Formula & Symmetry & System & Method & Remark & Result & experimental value \\
\hline
MgSiNSb & P3m1 & - & revPBE & doubtful: the gap is so narrow that the bands may be inverted & hole eff. mass (directional harmonic avg.) 0.206 m_0 & - \\
carborundum & R-3m & - & DFT (PBE) & - & cell parameter a 3.101 angstrom; c-axis length 16.03 angstrom; crystallographic density D_x 2.992 g cm⁻³; average distance from each atom to its closest neighbor 1.762 angstrom; minimum nearest-neighbour distance for Si 1.913 angstrom & SiC (6H, P63mc): density 3.21 g/cm³ \\
titanium tantalum silicide TiTaSi2 & Pmm2 & - & r2SCAN meta-GGA & - & N(E) within ~0.2 eV of E_F 0.371 states/eV per atom; mean Fermi velocity ⟨v_F⟩ 6.778 10⁵ m/s & - \\
silver fluoborate & Cmcm & on the lattice of NaBF4 & r2SCAN meta-GGA & without LO-TO splitting & ω_max(Γ) 1093 1/cm & - \\
tin germanide SnGe & P63mc & at 1 GPa & DFT (PBE) & - & density of states at the Fermi energy 0.018 states/eV per atom & - \\
elemental manganese & Fm-3m & at 6 GPa & AM05 & doubtful & N(E) within ~0.2 eV of E_F 1.403 states/eV per atom; mean Fermi velocity ⟨v_F⟩ 4.225 10⁵ m/s & - \\
HfZrCN & P4/mmm & at 1.5 GPa & DFT (PBE) & - & N(E) within ~0.2 eV of E_F 0.233 states/eV per atom; mean Fermi velocity ⟨v_F⟩ 8.616 10⁵ m/s & - \\
Zn2SnGeO6 & R3 & +1.6% biaxial strain in the (0001) plane, other dimensions held & vdW-DF-cx & doubtful & hole eff. mass (directional harmonic avg.) 2.908 m_0 & - \\
lithium vanadium fluoride LiVF3 & R-3 & - & MS2 & - & net spin moment 0.0 μ_B/atom & - \\
RuRh intermetallic & C2 & at 12 GPa & r2SCAN meta-GGA & - & average volume per atom 13 Å³/atom & - \\
In2Ga2SSe3 & P3m1 & -0.5% biaxial strain in the (0001) plane & optB88-vdW & - & calculated direct band gap 0.451 eV & - \\
MoAg intermetallic & P-6m2 & - & DFT-LDA & - & lowest zone-center optical phonon frequency (negative if imaginary) 100.6 1/cm & - \\